Crystal & Symmetry & Method & Germanium 4p occupation number per atom & Germanium 4p band centre (filled states only, Fermi level at zero) [eV] \\
\hline
Sm2Al3Ge4 & Cmce & r2SCAN & 2.9 & -3.43 \\